Simulation summary

| compound | case | theory | remark | result |
|---|---|---|---|---|
| amorphous SiO2 with a surface OH density of 4.1 nm⁻² | band of the Si-O stretch of OH bonded to Si (mixed with the motion of the slab's own bonds; bend of OH bonded to Si; 6 modes per cell) at the reacting site before the step O-H* + O-MoCl4* → (O)2MoCl3* + HCl (earlier: MoCl5 binds at O-H and loses Cl as HCl), 1.5 nm² cell | rev-vdW-DF2 | one small patch, and a learned potential made the glass | average length of the stretching bonds 1.629 angstrom |
| NH2/H-terminated Si(100)-(2×1) (one of each per dimer, all NH2 on the same side of the dimer row) | band of the Si-H stretch of SiH bonded to three Si (2 modes per cell) at the reacting site before the step N-H* + MoO2Cl2 → N-MoO2Cl* + HCl, 1.2 nm² cell | r2SCAN+rVV10 | - | average length of the stretching bonds 1.498 angstrom; Cartesian IFC between the bonded atoms in the bond direction 15.5 eV/Å² |
| β-Si3N4(0001) (NH2: 6.0 nm⁻², NH: 6.0 nm⁻²) | band of the antisymmetric N-H stretch of weakly hydrogen-bonded NH2 bonded to Si (7 modes per cell) at the reacting site before the step N-H* + MoF6 → N-MoF5* + HF, 1.5 nm² cell | r2SCAN+rVV10 | - | average length of the stretching bonds 1.011 angstrom; Cartesian IFC between the bonded atoms in the bond direction 41.8 eV/Å²; H···N hydrogen-bond length 2.24 angstrom |